BIBO (P3c1); r²SCAN; total magnetic moment per atom: 0.00 Bohr magnetons per atom
CuSb2Se4 (P-3m1); PBE; total magnetic moment per atom: 0.00 Bohr magnetons per atom
neodymium oxyselenide (I4/mmm); r²SCAN (remark: 4f moments left out); total magnetic moment per atom: 0.00 Bohr magnetons per atom
Ba2PtAu intermetallic (Fm-3m); r²SCAN; total magnetic moment per atom: 0.00 Bohr magnetons per atom
Sr3NTe (Pm-3m); r2SCAN+rVV10; total magnetic moment per atom: 0.00 Bohr magnetons per atom
Zr3RhIr2Sn3 intermetallic (P-6); r²SCAN; total magnetic moment per atom: 0.00 Bohr magnetons per atom
BaCaYAlPo5 (Cmc21); r2SCAN+rVV10; total magnetic moment per atom: 0.00 Bohr magnetons per atom
actinium oxychloride (P4/nmm); r²SCAN; total magnetic moment per atom: 0.00 Bohr magnetons per atom
silicon(IV) sulfide (Pmna); r²SCAN; total magnetic moment per atom: 0.00 Bohr magnetons per atom
Mg10Pd9Au2 (P-3); r²SCAN; total magnetic moment per atom: 0.00 Bohr magnetons per atom
RhTe4 (rhodium telluride) (P21/c); r²SCAN; total magnetic moment per atom: 0.00 Bohr magnetons per atom
ZnSnS3 (zinc tin sulfide) (Cmc21); r2SCAN+rVV10; total magnetic moment per atom: 0.00 Bohr magnetons per atom
CaPtAl2 intermetallic (Cmcm); PBE; total magnetic moment per atom: 0.00 Bohr magnetons per atom
Ca2SiO4 (Pna21); r²SCAN; total magnetic moment per atom: 0.00 Bohr magnetons per atom
Li3ZnInS4 (Pmn21); r²SCAN; total magnetic moment per atom: 0.00 Bohr magnetons per atom
Ni31Ge5Si7 (P321); PBEsol; total magnetic moment per atom: 0.00 Bohr magnetons per atom
copper silver sulfide (Cmcm); r²SCAN; total magnetic moment per atom: 0.00 Bohr magnetons per atom
CuBSeS (Cc); r²SCAN; total magnetic moment per atom: 0.00 Bohr magnetons per atom
Ag9GaTeS5 (P213); r2SCAN+rVV10; total magnetic moment per atom: 0.00 Bohr magnetons per atom
ScCoGa5 intermetallic (P4/mmm); r²SCAN; total magnetic moment per atom: 0.00 Bohr magnetons per atom
PaIr3B2 (protactinium iridium boride) (P4/mmm); r²SCAN; total magnetic moment per atom: 0.00 Bohr magnetons per atom
KTl2InCl4 (potassium thallium indium chloride) (I4/mmm); r2SCAN+rVV10; total magnetic moment per atom: 0.00 Bohr magnetons per atom
Ruddlesden–Popper Cs3Cd2Cl7; r²SCAN; total magnetic moment per atom: 0.00 Bohr magnetons per atom
Ba2Pb2Ti3O10 (barium lead titanium oxide) (Fmm2); r2SCAN+rVV10; total magnetic moment per atom: 0.00 Bohr magnetons per atom
LiMgAs (F-43m); r2SCAN+rVV10; total magnetic moment per atom: 0.00 Bohr magnetons per atom
Ag2Cu2O3 (silver copper oxide) (I41/amd); r²SCAN; total magnetic moment per atom: 0.00 Bohr magnetons per atom
Am2O3 (P-3m1); r²SCAN; total magnetic moment per atom: 0.00 Bohr magnetons per atom
SrLa4Y5 intermetallic (P-6m2); PBE; total magnetic moment per atom: 0.00 Bohr magnetons per atom
PdHfF8 (C2/m); r2SCAN+rVV10; total magnetic moment per atom: 0.00 Bohr magnetons per atom
TlPb2Cl7 (thallium lead chloride) (P21/m); r2SCAN+rVV10; total magnetic moment per atom: 0.00 Bohr magnetons per atom
δ-dinickel silicide; r²SCAN; total magnetic moment per atom: 0.00 Bohr magnetons per atom
AlRh5V6O24 (aluminum rhodium vanadium oxide) (C2/m); LDA; total magnetic moment per atom: 0.00 Bohr magnetons per atom